DFT results

Compound, System, Theory, Remark, Result
"bare cubic TaN(100), distorted", "C atom (in C2H6N; bonded to 3 H and N; one of 2 alike) of reacted Sn(NMe2)4 (split into C6H18N3Sn (on Ta) and C2H6N (on Ta)), coverage 0.65 per nm²", PBEsol ΔSCF on r2SCAN+rVV10 geometries, "its lab check passed, but had no case like this; the thin slab distorts; the surface is metastable, as it has a lower form; the slab is probably too thin, so it may be 0.4 eV off; other products may be lower", BE(C 1s) relative to the Fermi edge with single-line experimental calibration 285.83 eV
WO2 on the Si-terminated tetragonal WSi2(112) surface at an initial O coverage of 12.9 atoms/nm², surface cell area 1.24 nm², RPBE//rev-vdW-DF2, "the same calculation in rev-vdW-DF2 missed its lab check on clean surfaces; the surface itself rearranges; the layer rearranges into a higher form than its reference, and a lower one may exist; may include a further rebuilding of the surface; the clean surface was searched harder than the layer", "E_ads − E_ads(clean surface), positive if weaker 1.95 eV"
P substitutional at the Cl site of freestanding single-layer BiOCl, -, rev-vdW-DF2, "a shallow level, mostly set by the cell's size; depends on the cell's size; one charge is never the lowest in HSE06 (negative U); such values missed their lab check", ε(2+/+) − Ev 2.60 eV; Ec − ε(2+/+) 0.15 eV; (+2/+1) charge transition level relative to the vacuum level -5.06 eV
clean AlN(10-10), "reaction AsH3(g) → AsH2* + H* (dissociative adsorption; AsH2 goes to the Al atom and H to the N atom) at two top atoms that face each other across a trough (bare Al and bare N), 1.23 nm² cell", r2SCAN+rVV10, not checked against measurements, pre-reaction adsorption energy (negative = energetically favorable) -0.97 eV; reaction energy relative to the separated reactants -1.98 eV
β-Ga2O3, "interstitial H atom next to a Zn atom occupying a Ga lattice site, Ga site surrounded by 4 O atoms averaging 1.84 Å away, m_tot(q = +1) = 1 μB, m_tot(q = 0) = 0 μB", hybrid DFT (HSE06), from an extrapolated curve; such values missed their lab check, "ΔE_rel at q = +1, initial geometry q = 0 0.99 eV; Huang–Rhys factor on the q = +1 potential energy surface, starting from the q = 0 structure 25"
baddeleyite-type HfO2, "Y atom occupying a Hf lattice site next to an Al atom occupying a Hf lattice site, charge -1, spin 1/2, about C1 symmetry, nucleus: O with 1 Al at 1.88 Å, 1 Hf at 2.14 Å and 1 Y at 2.53 Å, with the most spin", hybrid DFT (HSE06), this charge is never the stable one, smallest-magnitude principal value of the ¹⁷O hyperfine tensor 27.8 MHz; intermediate-magnitude principal value of the ¹⁷O hyperfine tensor 28.5 MHz; oxygen-17 hyperfine interaction tensor eigenvalue farthest from zero -228 MHz; core spin-polarisation contribution to A_iso(¹⁷O) 73.2 MHz
grain-boundary diffusion of Ni along the (10-12)[1-210] symmetric tilt boundary of hcp Ru, -, RPBE, the same calculation in r2SCAN missed its lab check, excess energy of Ni on a substitutional site over the most favorable Ni configuration there 0.00 eV; energy difference between the substitutional Ni–vacancy pair on Ru sites and the most stable state of Ni there 1.34 eV; energy of the Ni interstitial/interstitialcy relative to the lowest-energy Ni configuration there 3.03 eV
monoclinic (P21/c) HfO2 with La on 12.5% and Si on 6.25% of cation sites and compensating vacancies on 3.12% of O sites, "zero stress, one Hf26La4Si2O62 special quasirandom structure (SQS)", r2SCAN+rVV10, not checked against measurements; a more distorted form of the stress-free monoclinic phase is lower, "energy difference from the polar Pca2_1 phase, E − E(Pca2_1) 23.9 meV per formula unit"
dissociation of adsorbed Al(CH3)3 into adsorbed Al(CH3)2 and CH3 on the Al-terminated Al3Ta(110) surface precovered with 17.2 aluminum atoms per nm², surface cell area 1.4 nm², optB88-vdW//rev-vdW-DF2, the same calculation in rev-vdW-DF2 missed its lab check on clean surfaces' barriers; the surface itself rearranges; the clean surface was searched harder than the layer; it binds differently on the clean surface; the clean surface's value is doubtful, "ΔΔE_TS (covered − clean, each vs. gas phase) 0.20 eV"
alpha-Al2O3, "interstitial Cu atom, μ_tot(q = 0) = 1 μB, μ_tot(q = -1) = 0 μB, q = -1 in a metastable atomic configuration", DFT (r2SCAN), one charge is never the lowest (negative U); such energies were too low in their lab check, "vertical optical transition energy for electron ionization at q = -1 2.76 eV; Eem for hole capture at q = -1 (vertical, if radiative) 4.39 eV"
pristine W(110), "surface W atom (bonded to 10 W, and to F of the adsorbate; 0.1 Å above the adsorbate-free surface's top heavy atom) beside intact adsorbed HF, adsorbed at an areal density of 0.88/nm²", RPBE ΔSCF on r2SCAN+rVV10 geometries, "its lab check passed, but had no case like this; at best metastable, as a reacted form is lower", BE(W 4f7/2) relative to the Fermi edge with single-line experimental calibration 31.33 eV; tungsten 4f7/2 core-electron binding energy shift (ΔCEBE) from the same level in the substrate -0.06 eV
gas-phase dissociative ionization e⁻ + BMe3(SMe2) → BMe2(SMe2) + CH3⁺ + 2 e⁻, -, ωB97M-V//ωB97X-D3(BJ), not checked against measurements, 0 K thermochemical threshold energy 13.57 eV
"In2O3(111) (bixbyite, clean surface)", "C atom (bonded to 3 H and N; 4.9 Å above the adsorbate-free surface's top heavy atom; one of 2 alike) of intact adsorbed Hf(NEtMe)4, adsorbed at an areal density of 0.56/nm²", r2SCAN ΔSCF on r2SCAN+rVV10 geometries, "its lab check passed, but had no case like this", "EB(C 1s) (adsorbate-free surface E_vac = 0, calibrated to one experimental line) 290.62 eV"
"gallium zinc oxide (amorphous, 1 Ga per 1 Zn)", "Zn atom (bonded to 4 O; 2.88 Å from the defect) at an O vacancy holding one H (charge +1; as H on metal; the missing O was bonded to 3 Ga; nearest metals Ga at 1.9 Å, Ga at 2.4 Å, Ga at 2.8 Å, Zn at 2.9 Å and Zn at 3.4 Å)", DFT (r2SCAN), "not checked against measurements; a learned potential made the glass; without the cell's charged background, about 0.2 eV higher per unit of positive charge; with the core hole its sign may differ", "Zn 1s binding energy shift in the initial-state approximation, relative to the Zn mean in the pristine film -0.13 eV; initial-state contribution to the Zn 1s binding energy shift, referenced to the same atom with no defect present -0.02 eV"
InP(110) surface without adsorbates, "neutral B atom on In's site, 1.47 nm² surface cell", r2SCAN+rVV10, -, bond-averaged d(B–host) for B in the surface atomic layer 1.96 Å; mean B–host bond distance with B in the 2nd atomic layer 2.06 Å; average bond distance ⟨r⟩ to the surrounding host atoms for B in the third atomic plane 2.08 Å; mean length of the B atom's bonds to the host in the fourth atomic layer 2.08 Å; d_avg of the B–host bonds with B in atomic layer 6 2.08 Å
bilayer model 2 of a-SiO2 on top of a-InGaZnO4, O atom (bonded to 2 Ga at 1.84 to 1.86 Å and 1 Zn at 2.06 Å; 2.6 Å from the defect's centre; 3.3 Å into the amorphous InGaZnO4 from the interface) at an O vacancy with 2 N in place of 2 O beside it (charge +5; spin moment 1 μB; 4.0 Å into the amorphous InGaZnO4 from the interface) in a stack, PBEsol ΔSCF on HSE06 geometries, atoms' shifts narrowly missed their lab check; one small model of the interface; the mean of any spin-split line; includes a wider rearrangement of the stack; an unsure alignment; atoms move off their sites; the defect has rebonded away from its first site, core-level shift (CLS) of O 1s from its mean binding energy inside the pristine (defect-free) amorphous InGaZnO4 1.20 eV
amorphous In-Zn oxide (In:Zn = 5:1), "In atom (bonded to 5 O; 3.96 Å from the defect) at interstitial H (charge -1; as H on metal; nearest metals In at 1.7 Å, In at 2.5 Å, In at 3.1 Å, In at 3.3 Å and In at 3.4 Å)", HSE06 on r2SCAN geometries, "such values missed their lab check, which had only other elements; a learned potential made the glass; usually not the lowest form at this charge; includes a lasting rearrangement of the glass", indium-115 quadrupolar coupling C_Q 282 MHz
"hydroxylated α-cristobalite SiO2(101) (single silanols, 4.9 OH/nm²)", "band of the antisymmetric N-C stretch of CH3 bonded to N (3 modes per cell) at the reacting site after the step B-O-H* + Hf(NMe2)4 → B-O-Hf(NMe2)3* + HNMe2 (earlier: BCl3 binds at O-H and loses Cl as HCl, then H2O replaces the grafted group's Cl with OH, releasing HCl (twice)), cell area 1.6 nm²", rev-vdW-DF2, the product may have lower forms, average length of the stretching bonds 1.456 Å
polar orthorhombic (Pca21) Hf0.5Zr0.5O2 with Sr on 6.25% of the cation sites and compensating vacancies on 3.12% of the O sites, "(001) film at 0% biaxial strain, one quasi-random Hf15Zr15Sr2O62 cell, uniform polarization reversal with the polar and spacer layers swapping roles", r2SCAN+rVV10, this method missed its lab check; real films switch at far lower fields, "intrinsic switching field from the maximum slope of the energy path, forward 6.5 MV/cm; intrinsic switching field from the maximum slope of the energy path, backward 3.4 MV/cm"
(0001) surface of β-Si3N4 bearing 6.0 NH2 and 6.0 NH per square nanometer, "band of the antisymmetric deformation of CH3 bonded to N (mixed with the antisymmetric deformation of CH3 bonded to C; 2 modes per cell) at the reacting site after the step N-Hf(NH2)(NEtMe)2* + NH3 → N-Hf(NH2)2(NEtMe)* + HNEtMe (earlier: Hf(NEtMe)4 binds at N-H and loses NEtMe as HNEtMe, then NH3 replaces the grafted group's NEtMe with NH2, releasing HNEtMe), cell area 1.5 nm²", DFT-PBEsol, "not checked against measurements; the product may have lower forms; rough, from few k-points", total in-plane IR intensity per cell (both components added) 3.1 km/mol
zircon-type HfSiO4, "Sc atom occupying a Hf lattice site, charge -1, atom: Si with 4 O at 1.61 to 1.63 Å, 3.0 Å from the defect", r2SCAN ΔSCF, such values missed their lab check; the frozen core may make Si's shifts 10 to 20% too large, Si 2p core-level binding energy shift from the defect-free crystal -0.49 eV; initial-state contribution to the Si 2p core-level shift relative to the perfect crystal -0.49 eV; final-state term of the Si 2p CLS (referenced to the defect-free bulk) 0.00 eV
LiF(100), "reaction Li* + F* + CH3SH(g) → Li vacancy + Li(SCH3)(g) + HF(g) at a top Li atom (originally bonded to 5 F), 1.18 nm² surface cell", HSE06-D3(BJ)//r2SCAN+rVV10, r2SCAN+rVV10 missed its lab check on which materials etch, overall reaction energy per atom removed 4.95 eV
baddeleyite (ZrO2), "In atom occupying a Zr lattice site, charge +1, spin 1, about C1 symmetry, nucleus: O with 1 In at 2.08 Å and 2 Zr at 2.08 to 2.12 Å, 2.78 Å from the atom with the most spin", hybrid DFT (HSE06), "a lower, rearranged state exists", smallest-magnitude principal value of the ¹⁷O hyperfine tensor -0.12 MHz; intermediate-magnitude principal value of the ¹⁷O hyperfine tensor -6.17 MHz; oxygen-17 hyperfine interaction tensor eigenvalue farthest from zero -11.7 MHz; core spin-polarisation contribution to A_iso(¹⁷O) 4.74 MHz
"amorphous mixed oxide of indium, gallium and zinc in the atomic proportions 1:3:6", "O atom (neighbours Zn at 1.89 Å (which has 4 O), Zn at 1.89 Å (4 O), In at 2.02 Å (5 O)), defect-free quenched configuration #7", HSE06 ΔSCF on r2SCAN geometries, not checked against measurements; a learned potential made the glass, ΔBE(O 1s) relative to the O mean in the defect-free film -0.66 eV
ZB InP, "antisite P on the In sublattice next to a Be atom occupying an In lattice site, charge -1, Cs symmetry, atom: the defect's Be, with 4 P as neighbours", DFT (r2SCAN), further local modes may be missing; the cell may be too small, Einstein wavenumber ν̃_E in the stiffest direction with the remaining atoms held fixed 437 cm-1; Einstein wavenumber along the intermediate principal axis (all other atoms fixed) 425 cm-1; lowest principal Einstein frequency of the atom with the rest of the lattice held fixed 422 cm-1
decomposition of Si3H8* to SiH3SiH2SiH2* + H* over silicon-terminated Mo3Si(110) with preadsorbed oxygen (17.0 atoms/nm²), surface cell area 1.35 nm², rev-vdW-DF2, "this method missed its lab check on clean surfaces' barriers; the layer has a lower arrangement that the search missed; the surface itself rearranges; counts from the reactant's rearranged layer; the top may be too high, as its layer is in a higher form than the reactant's; the search may have missed a lower arrangement of the layer; may include a further rebuilding of the surface; a lower path, on which other bonds change too, may exist; it binds differently on the clean surface", "ΔΔE_TS (covered − clean, each vs. gas phase) 2.49 eV"
H at an interstitial site in a-SnO2, "q = -1, d(H–Sn) = 1.72 Å, d_min(H···O) = 2.60 Å", DFT (r2SCAN), a learned potential made the glass; this method's wavenumbers just missed their lab check, highest-frequency H vibrational mode (harmonic) 1870 cm-1; Bader charge on H -0.34 e
clean germanium (100) surface with p(2×2) dimer buckling, "band of the Ge-O stretch of O bonded to Ge and Mo (one mode per cell) at the reacting site after the step MoO2Cl2 → MoO2Cl* + Cl*, cell area 1.3 nm²", rev-vdW-DF2, not checked against measurements; the product may have lower forms, IR intensity per cell from the dynamic dipole normal to the surface 4.4 km/mol
hydroxylated hexagonal La2O3(0001) surface with 10.0 OH/nm², "band of the antisymmetric deformation of CH3 bonded to Si (6 modes per cell) at the reacting site after the step O-H* + SiMe3(NMe2) → O-SiMe3* + HNMe2, cell area 1.2 nm²", DFT-PBEsol, such values missed their lab check in r2SCAN+rVV10; one of several forms of this termination; the product may have lower forms, intensity-weighted centroid of the harmonic frequencies 1380 cm-1
perovskite PbTiO3 with 1 Zr for Ti in 8 formula units, "stress-free, space group P4mm, pseudocubic axes a ≤ b ≤ c", r2SCAN+rVV10, "not checked against measurements; functionals give different forms of the perovskite cell; the cell is polar, so this may be a frozen ferroelectric's response; includes local shifts around the defects", ionic polarisation using formal charges 59.1 μC/cm²
pristine Cu(100), "surface Cu atom (bonded to H and 8 Cu, and to Si of the adsorbate; 0.1 Å above the adsorbate-free surface's top heavy atom; one of 2 alike) beside the adsorbed product of the step SiH2Cl2 → SiH2Cl* + Cl*, adsorbed at an areal density of 0.99/nm²", r2SCAN ΔSCF on r2SCAN+rVV10 geometries, "its lab check passed, but had no case like this; the product may have lower forms", "BE(Cu 2p3/2) relative to the Fermi edge with single-line experimental calibration 933.04 eV; copper 2p3/2 core-electron binding energy shift (ΔCEBE) from the same level in the substrate 0.24 eV; Cu 2p3/2 CLS in the initial-state approximation, relative to the substrate peak 0.17 eV; relaxation contribution to the Cu 2p3/2 chemical shift with respect to the substrate peak 0.07 eV"
the reaction BBr* → B* + Br* on Mo(111), -, harmonic transition-state theory on optB88-vdW//rev-vdW-DF2, "the same calculation in rev-vdW-DF2 missed its lab check on barriers; no saddle, as the path falls straight to the products; a reactant or product has no intact minimum", "lg(k_rev/s⁻¹) at 300 °C, site-normalised, unit coverages -32.6"